Simulation summary

CuZrP2 in No. 129, under an applied pressure of 1.5 GPa by MN12-SX → near-Fermi-level density of states (DOS, window half-width ≈ 0.2 eV) 0.262 states/eV per atom
Na4Ga3Ge in No. 25 by MS0 → near-Fermi-level density of states (DOS, window half-width ≈ 0.2 eV) 0.523 states/eV per atom
PuGe in No. 62, (100) biaxial strain, ε = +1% by HSE → near-Fermi-level density of states (DOS, window half-width ≈ 0.2 eV) 0.304 states/eV per atom, spin polarisation in the vicinity of the Fermi level 9.89 %, max. atomic spin moment ms 5.016 Bohr magnetons
Mg2Be2ZnTe5 in R3m, at 1 GPa by GGA-PBEsol → near-Fermi-level density of states (DOS, window half-width ≈ 0.2 eV) 0.248 states/eV per atom
Cu2GaTiS4 in I-4 by GGA-PBEsol → near-Fermi-level density of states (DOS, window half-width ≈ 0.2 eV) 0.358 states/eV per atom, spin polarisation in the vicinity of the Fermi level 90.78 %, max. atomic spin moment ms 0.754 Bohr magnetons
NbSnS3Se in No. 6 by EV93 → near-Fermi-level density of states (DOS, window half-width ≈ 0.2 eV) 0.440 states/eV per atom
Ge2Cd2STe3 in P4/mmm by r²SCAN → near-Fermi-level density of states (DOS, window half-width ≈ 0.2 eV) 0.159 states/eV per atom
NbAl6 in No. 12, +0.8% uniaxial deformation along [001] by r²SCAN → near-Fermi-level density of states (DOS, window half-width ≈ 0.2 eV) 0.453 states/eV per atom, ΔE vs. the undeformed cell 0.557 meV per atom, σ (uniaxial, tension positive) 1.482 GPa
TaPtSi in No. 63 by HSE → near-Fermi-level density of states (DOS, window half-width ≈ 0.2 eV) 0.478 states/eV per atom
alpha′-Ag3In in No. 221, +1.2% uniaxial deformation along [111] by LAK → near-Fermi-level density of states (DOS, window half-width ≈ 0.2 eV) 0.284 states/eV per atom, Fermi velocity averaged over the Fermi surface 13.05 10⁵ m/s
Cr2NbWN4 in No. 156 by v2-sregTM → near-Fermi-level density of states (DOS, window half-width ≈ 0.2 eV) 0.394 states/eV per atom
iridium diboride in No. 59, under an applied pressure of 20 GPa by TPSS → near-Fermi-level density of states (DOS, window half-width ≈ 0.2 eV) 0.275 states/eV per atom
TiSnTeS3, two-dimensional (2D) nanosheet by TASK → near-Fermi-level density of states (DOS, window half-width ≈ 0.2 eV) 0.163 states/eV per atom
YTi2N3 in No. 139, (001) biaxial strain, ε = +2% by GGA-PBEsol (remark: doubtful: the average over energy may be far from the value at the Fermi level itself, and can even change the other way) → near-Fermi-level density of states (DOS, window half-width ≈ 0.2 eV) 0.404 states/eV per atom
Rh2RuAl4 in No. 160, (0001) biaxial strain, ε = -1% by GGA-PBEsol (remark: doubtful: the average over energy may be far from the value at the Fermi level itself, and can even change the other way) → near-Fermi-level density of states (DOS, window half-width ≈ 0.2 eV) 0.566 states/eV per atom
Ni2Cu in No. 10 by GGA-PBEsol → near-Fermi-level density of states (DOS, window half-width ≈ 0.2 eV) 1.266 states/eV per atom, spin polarisation in the vicinity of the Fermi level -58.27 %, max. atomic spin moment ms 0.486 Bohr magnetons
Pd2CdIn5 in No. 38, under an applied pressure of 1 GPa by GGA-PBEsol → near-Fermi-level density of states (DOS, window half-width ≈ 0.2 eV) 0.312 states/eV per atom
orthorhombic NiGe in Pnma, +2% biaxial strain in the (001) plane, other dimensions held by GGA-PBEsol → near-Fermi-level density of states (DOS, window half-width ≈ 0.2 eV) 0.288 states/eV per atom, half-trace of the in-plane stress tensor (compression negative) 6.663 GPa
FePtNi in Amm2 by GGA-PBEsol → near-Fermi-level density of states (DOS, window half-width ≈ 0.2 eV) 0.793 states/eV per atom, spin polarisation in the vicinity of the Fermi level -55.28 %, max. atomic spin moment ms 2.850 Bohr magnetons
PtPd2Tl in No. 123, (001) biaxial strain, ε = -0.8% by GGA-PBEsol → near-Fermi-level density of states (DOS, window half-width ≈ 0.2 eV) 0.918 states/eV per atom, Fermi velocity averaged over the Fermi surface 3.263 10⁵ m/s, ΔE vs. the undeformed cell 1.035 meV per atom, half-trace of the in-plane stress tensor (compression negative) -0.975 GPa
MoReSe4, two-dimensional (2D) nanosheet by r²SCAN+SOC → near-Fermi-level density of states (DOS, window half-width ≈ 0.2 eV) 0.516 states/eV per atom
NbMoN2 in No. 164 by LAK → near-Fermi-level density of states (DOS, window half-width ≈ 0.2 eV) 0.401 states/eV per atom, Fermi velocity averaged over the Fermi surface 5.936 10⁵ m/s
VNbFe4 in No. 216, lattice parameters set to VReFe4 values by r²SCAN (remark: doubtful: the cells may be in different spin or electronic states, so their differences needn't come from the stated change) → near-Fermi-level density of states (DOS, window half-width ≈ 0.2 eV) 0.859 states/eV per atom, spin polarisation in the vicinity of the Fermi level 43.92 %, Hill-averaged shear modulus GH 109.1 GPa, VRH-averaged elastic modulus E 275.3 GPa, C11 318.1 GPa, C12 129.9 GPa
Pd5Au2Cu in No. 139, +0.75% uniaxial deformation along [100] by GGA-PBEsol → near-Fermi-level density of states (DOS, window half-width ≈ 0.2 eV) 1.063 states/eV per atom, ΔE vs. the undeformed cell 0.402 meV per atom, σ (uniaxial, tension positive) 1.152 GPa